When Pd substituting for Cd in Cd2GeAs4 (Pnma) (1 in 8) is calculated with LDA+U (remark: doubtful), the calculated gap between filled and empty levels is 0.000 eV.
When Si substituting for As in AsSBr (P21/m) (1 in 8) is calculated with r2SCANh, the calculated gap between filled and empty levels is 1.231 eV, the net spin moment of the cell is 1 μB and the largest spin moment on one atom is 0.285 μB.
When LaAgInGa (F-43m) is calculated with HSE06 hybrid DFT, the calculated gap between filled and empty levels is 0.000 eV.
When a Cr-for-Hg substitution in wurtz-stannite Cu<sub>2</sub>HgSiS<sub>4</sub> (1 in 4) is calculated with HSE06 hybrid DFT, the calculated gap between filled and empty levels is 1.537 eV, the net spin moment of the cell is 4 μB and the largest spin moment on one atom is 3.561 μB.
We ran HSE06 hybrid DFT on an As-for-Te substitution (site 3 of 5) in trigonal W<sub>4</sub>Se<sub>3</sub>Te<sub>5</sub> (P3m1) (1 in 15) and found that its calculated gap between filled and empty levels is 0.000 eV.
We ran ωB97X on a Cl-for-O substitution in monoclinic Cs<sub>2</sub>TeO<sub>2</sub>F<sub>4</sub> (C2/m) (1 in 8) and found that its calculated gap between filled and empty levels is 6.712 eV, its net spin moment of the cell is 1 μB and its largest spin moment on one atom is 0.281 μB.
We ran HSE06 hybrid DFT on an Al-for-Cd substitution in monoclinic Cd<sub>2</sub>Sn<sub>2</sub>AsSb<sub>3</sub> (C2) (1 in 8) and found that its calculated gap between filled and empty levels is 0.000 eV.
We ran DFT-LDA on a neutral Cd antisite on the Hg site (next to 3 S and 1 Te) in rhombohedral CdHgSTe (R3m) (32-atom cell) and found that its calculated gap between filled and empty levels is 0.000 eV.